Computed values

bare molybdenum(110), reaction [O]* + MoCl5 → Cl* + [O]MoCl4 at a full inhibitor layer of butanoic acid (bound by nPrCOOH → C4H7O* + O* + ½ H2; 3.9 per nm²), 1.54 nm² surface unit cell | r2SCAN+rVV10 | reacting Mo-O distance at the transition state (shorter of two): 2.16 Å | longer reacting Mo-O distance at the transition state: 2.39 Å | reacting Mo-Cl distance at the transition state (shorter of two): 2.53 Å | longer reacting Mo-Cl distance at the transition state: 2.86 Å
Ru(0001), with a quarter layer of O in hcp hollows (2×2), Cl atom (bonded to Mo, and to Ru of the surface; one of 2 alike) of intact adsorbed MoO2Cl2, coverage 0.99 per nm² | r2SCAN+rVV10 (remark: at best metastable, as a reacted form is lower) | length of the Cl–Mo bond: 2.48 Å | length of the Cl-Ru bond to the substrate: 2.43 Å | Δz above the uppermost heavy atom of the adsorbate-free surface: 1.2 Å
Si(100) 2×1 with both atoms of every dimer bearing one H, etch step F2(g) → F (on a further Si and a further Si) + F (on the site's own Si), with the surface's Si-Si and Si-Ge parted (the first reaction of F2 near the Si-Ge back bond of (*Ge)2(*GeH)SiH; Ge in place of three of the site's Si neighbours), surface unit cell of 1.18 nm² | ωB97M-V//r2SCAN+rVV10 (remark: not checked against measurements) | reaction energy relative to the separated reactants: -5.95 eV
(0001)-oriented β-Si3N4 with surface concentrations of 6.0 × 10¹⁴ NH2/cm² and 6.0 × 10¹⁴ NH/cm², surface Si atom (bonded to 3 N, and to O of the adsorbate; 1.4 Å below the adsorbate-free surface's top heavy atom) beside reacted butanal (turned into C4H10NO (with NH2 from the slab, on Si)), surface coverage 0.67 nm⁻² | r2SCAN+rVV10 (remark: other products may be lower) | distance from Si to its nearest bonded N neighbour: 1.71 Å | longest Si–N bond length: 1.72 Å | silicon–oxygen bond distance to the adsorbate: 1.66 Å
gas-phase reaction RhI3 + H2 → RhHI2 + HI | r2SCAN-D4//PBE0-D3(BJ) (remark: not checked against measurements; a ground state's spin is unsure) | reaction enthalpy at 298 K: 63.4 kJ mol⁻¹
Mg and Mo co-doped wurtzite AlN (12.5% and 4.17% of cation sites, respectively), zero pressure, single Al40Mg6Mo2N48 SQS realization, uniform (no nucleation or domain walls) switching through the layered hexagonal structure | r2SCAN+rVV10 (remark: not checked against measurements) | ferroelectric switching barrier: 136.3 meV per formula unit | total energy change on polarization reversal with the dopant configuration frozen: 2.6 meV per formula unit | spontaneous polarization P_s (half the switched charge along c): 126.2 μC cm⁻²
formation of Ta(CH3O)* and CH3OH* from Ta(CH3O)2* and H* on the nitrogen-terminated (10-11) facet of ε-TaN | RPBE//rev-vdW-DF2 (remark: this method puts whole depositions too far uphill) | energy of reaction with all species adsorbed separately: 1.55 eV
silylation channel of the gas-phase IrH(CO)4 + Si2H6 reaction leading to Ir(SiH3)(CO)4 + SiH4 | transition-state theory with Eckart tunneling on ωB97M-V//ωB97X-D3(BJ) (remark: not checked against measurements) | log₁₀ reaction probability per collision (100 °C, high-pressure limit): -37.9 | log₁₀ reaction probability per collision (200 °C, high-pressure limit): -30.9 | log₁₀ reaction probability per collision (300 °C, high-pressure limit): -26.2 | log₁₀ reaction probability per collision (400 °C, high-pressure limit): -22.9
the reaction cyclo[CH2CH2CH2CH2CH2]* → cyclo[CH2CH2CH2CH2CH]* + H* on Si-terminated PtSi(011) (axes b < a < c) | r2SCAN+rVV10//rev-vdW-DF2 (remark: not checked against measurements) | energy of reaction with all species adsorbed separately: -1.40 eV
cleavage of the Ge–Si bond by aqueous HF2⁻ in the GeH(SiH3)F-SiH3 cluster model of SiGe, 3 additional explicit H₂O, etchant at 1 mol L⁻¹, associative reaction path | LC-ωPBE-D3(BJ)/SMD//B3LYP-D4 (remark: this method missed its lab check; rough, as its top isn't a saddle; ωB97M-V's barriers for Ge and SiGe are far above those from measured etch rates) | Gibbs energy of activation at 25 °C taken as the largest increase from the reactants or any preceding minimum: 161.8 kJ mol⁻¹ | log₁₀(k_TST/s⁻¹) per bond (25 °C, [etchant] = 1 M): -15.6
InAs, Re atom occupying an In lattice site (Re_In) | DD-RSH-CAM | shortest Re–As bond length, q = 0: 2.41 Å | displacement of Re from the lattice site in charge state 0: 0.04 Å
In-Zn-O in the amorphous phase (In:Zn at. ratio 1:3), Zn atom (bonded to 4 O at 1.93 to 2.05 Å), quenched structure 2, no defects | LAK on r2SCAN geometries (remark: such values missed their lab check; a learned potential made the glass) | ⁶⁷Zn quadrupole coupling constant (C_Q): 18.7 MHz
the reaction CH3C(O)CC(CH3)O* → CH3CCC(CH3)O* + O* on Ru/Si-terminated CsCl-type RuSi(110) | r2SCAN+rVV10//rev-vdW-DF2 (remark: not checked against measurements) | energy of reaction with all species adsorbed separately: -0.16 eV
cubic BAs in F-43m, #216, H in an interstitial position (H_i), charge -1, atom: As with 3 B at 2.06 Å, 4.0 Å from the defect | HSE06 ΔSCF on r2SCAN geometries (remark: such values missed their lab check) | As 3d core-level shift relative to the perfect crystal: -1.69 eV
bixbyite Dy2O3, Zn in an interstitial position (Zn_i) | r2SCAN with HSE06 band edges (remark: a lower state may be missing; a charge may not be stable) | lower end of the stable charge-state range: -2 e
Si4O5N2 in the amorphous state, reaction Si-O + HF → Si-F + H-O of one molecule with one Si-O bond, one bond chosen for a low TS, 1.64 Å long, coordination 3 O + 1 N at the attacked Si and 2 Si at the leaving O, angle at that O 94° | rev-vdW-DF2 on r2SCAN+rVV10 geometries (remark: not checked against measurements; a learned potential made the glass) | insertion energy of the intact molecule from the gas phase to a site beside the bond in the empty glass: -0.46 eV
the gas-phase dissociative electron attachment e⁻ + BH(NMe2)2 → BH(NMe2)⁻ + NMe2 | B2GP-PLYP-D3(BJ)//ωB97X-D3(BJ) (remark: not checked against measurements) | thermochemical onset at 0 K: 4.97 eV
layered hexagonal AlN with buckling suppressed by constraint, at zero stress | r2SCAN+rVV10 | mean atomic charge of Al from Bader analysis: 2.53 e | mean atomic charge of N from Bader analysis: -2.53 e
Ga2O3 in the amorphous state, O atom (neighbours Ga at 1.83 Å (which has 4 O), Ga at 1.87 Å (4 O), Ga at 1.92 Å (5 O)), sample 2, generated by quenching, no defect introduced, smeared by 1 eV, energy axis anchored to the peak position measured for ZnO | LAK with a full core hole on r2SCAN geometries (remark: not checked against measurements; a learned potential made the glass) | oxygen K-edge photoabsorption cross section at peak 1 of 3: 0.98 Mb | absolute height of the 2nd of 3 peaks in the oxygen K-edge absorption spectrum: 0.73 Mb | photoabsorption cross-section σ at the 3rd of 3 O K-edge peaks: 0.74 Mb
aqueous cleavage of the Hf-O bond of Hf(OH)3-OZr(OH)3 (a cluster model of doped or mixed HfO2) by acid hydrolysis with H3O⁺, hydrolytic pathway, 1 M etchant, 3 added explicit waters | PBE0-D3(BJ)/SMD//B3LYP-D4 (remark: this method missed its lab check; the metal has fewer neighbors than in many solids, so may react far more easily than its film; the metal may hold too few waters; ωB97M-V's barriers on metals are below measured ones; forms with a further bridge, which can be much lower, were left out) | Gibbs energy of activation at 25 °C taken as the largest increase from the reactants or any preceding minimum: 48.9 kJ mol⁻¹ | log₁₀(k_TST/s⁻¹) per bond (25 °C, [etchant] = 1 M): 4.2
bare TiN(100), reaction [C4H9O3P]H* + RuCp2 → [C4H9O3P]Ru(C5H5)* + CpH (RuCp2 = bis(cyclopentadienyl)ruthenium) at a full inhibitor layer of butylphosphonic acid (bound by BuPO3H2 → PC4H10O3* + ½ H2; 5.6 per nm²), 1.78 nm² cell | r2SCAN+rVV10 (remark: not checked against measurements; from a constrained structure, not a true saddle; its electronic state is in doubt) | activation barrier from the adsorbed state: 9.10 eV
Cu(111) with adsorbed SbCl3 and no other surface species or termination layer, coverage 1.14 × 10¹⁴ cm⁻², molecular state | r2SCAN+rVV10 (remark: at best metastable, as a reacted form is lower in r2SCAN+rVV10) | closest bonding distance of adsorbate Cl to surface Cu: 2.53 Å | closest bonding distance of adsorbate Sb to surface Cu: 2.54 Å | largest Δr(Sb–Cl) upon adsorption: 0.110 Å
transfer of SiCl2 from adsorbed cyclo[C(CH2CH3)(SiCl2)CHCHCHCH] to the (Ni,Si)-terminated (111) face of NiSi to leave an adsorbed EtCp ligand | harmonic transition-state theory on optB88-vdW//rev-vdW-DF2 (remark: the same calculation in rev-vdW-DF2 missed its lab check on barriers; a lower path, on which other bonds change too, may exist; a much lower path may exist) | log10 k_f(200 °C) in s⁻¹: -3.6 | log10 k_f(300 °C) in s⁻¹: -0.5 | log10 k_f(400 °C) in s⁻¹: 1.6 | log10 of the backward rate constant in site⁻¹ s⁻¹ at 300 °C and unit coverages: -5.7
an isolated pair of neutral Na and Zn atoms, lowest electronic state found, spin-unrestricted | scalar-relativistic r2SCAN | difference between the numbers of majority- and minority-spin electrons at 1.6 Å: 1 | difference between the numbers of majority- and minority-spin electrons at 1.8 Å: 1 | difference between the numbers of majority- and minority-spin electrons at 2 Å: 1 | difference between the numbers of majority- and minority-spin electrons at 2.2 Å: 1 | difference between the numbers of majority- and minority-spin electrons at 2.4 Å: 1 | difference between the numbers of majority- and minority-spin electrons at 2.6 Å: 1